DFT results

HSE06 at r2SCAN's lattice predicts that C replacing O next to La replacing Hf in o-hafnium(IV) oxide (Pca2$_1$) (charge state +1, 4-fold coordinated O site, C1 symmetry) has a mean separation of the defect's carbon atom from 2 neighbouring oxygen atoms of 1.484 Å.
HSE06 at r2SCAN's lattice gives Al replacing Hf next to C replacing O in ordered Hf$_{0.5}$Zr$_{0.5}$O$_2$ (Pc) (polar o-phase, alternating Hf/Zr (001) layers, q = +3, 3-coordinate O site, defect point group C1) a mean separation of the defect's carbon atom from 2 neighbouring oxygen atoms of 1.287 Å and a mean separation of the defect's aluminum atom from 3 neighbouring oxygen atoms of 1.832 Å.